{"compound": "Au3Zn", "space_group": "P-6m2", "system": "(11-20) facet, 4.4 Å thin film", "method": "DFT-r2SCAN", "density of states within about 0.2 eV of the Fermi level [states/eV per atom]": 0.322}
{"compound": "As2In7P2Sb3", "space_group": "P1", "method": "DFT-r2SCAN", "lattice constant a [Å]": 4.419, "lattice constant b [Å]": 9.834, "lattice constant c [Å]": 10.81}
{"compound": "AgCd4Pd4", "space_group": "Imm2", "method": "MACE-MPA-0 (machine-learned potential)", "transverse speed of sound in a polycrystal [km/s]": 1.717, "elastic Debye temperature [K]": 220.3}
{"compound": "Ta4Si3", "space_group": "I4/mmm", "method": "SevenNet-l3i5 (machine-learned potential)", "volume [Å³ per atom]": 16.0}
{"compound": "Nb3Te2", "space_group": "I4/mmm", "system": "point defect S_Te, on 1 of 10 sublattice sites", "method": "PET-OMat-S (machine-learned potential)", "remark": "doubtful: it includes the strain energy of another functional's geometry", "substitution energy [eV]": -0.85}
{"compound": "TaSn2", "space_group": "P6222", "system": "(0001) surface, 7.4 Å film", "method": "DFT-r2SCAN", "mean distance to the nearest neighbour [Å]": 2.844, "distance between the film's outermost nuclei [Å]": 5.332, "shortest distance between two atoms [Å]": 2.742}
{"compound": "BrCuO2", "system": "slab cut parallel to the (11-20) plane, slab thickness of about 9 Å, indexed in the ordered cell, Cu atoms nearest the surface replaced with Ni", "method": "DFT-HSE06", "remark": "doubtful", "work function [eV]": 6.19}
{"compound": "NbWSnS6", "space_group": "Cm", "system": "sheet, 2 layers", "method": "DFT (LDA)", "work function [eV]": 6.08}
{"compound": "As2HgSn", "space_group": "I-42d", "system": "neutral point defect Hg_As, 32-atom cell, μi = μi(pure element)", "method": "DFT-r2SCAN", "formation energy [eV]": 1.01}
{"compound": "O7Sn2Sr3", "space_group": "Cmcm", "system": "point defect Ba_Sr (5-fold site), on 1 of 12 sublattice sites", "method": "HISS", "theoretical widest gap near the Fermi level [eV]": 5.005, "theoretical gap between filled and empty levels [eV]": 5.005}
{"compound": "MoV3", "space_group": "Fm-3m", "method": "DFT-r2SCAN", "density of states within about 0.4 eV of the Fermi level [states/eV per atom]": 1.366}
{"compound": "Cd4ZnSe3S2", "space_group": "C2", "method": "DFT-PBEsol", "volume [Å³ per atom]": 25.5}
{"compound": "Hf2S", "space_group": "P63/mmc", "system": "point defect Au_Hf, on 1 of 16 sublattice sites", "method": "DFT-HSE06", "density of states within about 0.4 eV of the Fermi level [states/eV per atom]": 0.230}
{"compound": "Mo2TaW", "space_group": "P4/mmm", "system": "(110) facet, 6.7 Å thin film", "method": "DFT-r2SCAN", "remark": "doubtful", "density of states within about 0.2 eV of the Fermi level [states/eV per atom]": 1.007}
{"compound": "MoV6W5", "space_group": "Immm", "system": "(001) facet, 12.9 Å thin film", "method": "DFT-PBEsol", "surface energy [J/m²]": 3.21}
{"compound": "Sr2MgS3", "space_group": "P-3m1", "system": "(10-10) surface, 14.0 Å film", "method": "PBEsol+D3(BJ)", "electron affinity [eV]": 2.81}
{"compound": "IrV3Zr2", "space_group": "P63/mmc", "system": "(10-10) facet, 4.4 Å thin film", "method": "PET-OMAD-S (machine-learned potential)", "surface energy [J/m²]": 2.22}
{"compound": "Co3Cu4Pt", "space_group": "P2/m", "system": "neutral point defect Cu_Pt, 32-atom cell, μi = μi(pure element)", "method": "r²SCAN+rVV10", "formation energy [eV]": 0.37}
{"compound": "Zr2AlFe7Au2", "space_group": "P21", "system": "middle pair", "method": "EAM (force field)", "interaction energy of the pair (negative for attraction) [eV]": 0.023}
{"compound": "TbCoO3", "space_group": "Pnma", "method": "DFT-HSE06", "net magnetic moment [μB per atom]": 1.20}
{"compound": "C14 Laves phase Cr2Ti", "system": "(10-10) facet, 8.4 Å thin film", "method": "DFT (LDA)", "theoretical band gap [eV]": 0.00}
{"compound": "CoFe2Ga4Hf2Ir4Ni3", "space_group": "Fmm2", "method": "MACE-MPA-0 (machine-learned potential)", "volume [Å³ per atom]": 14.1}
{"compound": "hexagonal GeO2", "method": "SevenNet-0 (machine-learned potential)", "formation energy [eV per atom]": -1.67, "lab value": "formation enthalpy -551 kJ/mol (hexagonal, 298 K)"}
{"compound": "Ca2Rh3Pt", "space_group": "R-3m", "system": "Sr substituting for Ca, 1 in 8", "method": "optB88-vdW", "remark": "doubtful: it includes the strain energy of another functional's geometry", "substitution energy [eV]": 0.49}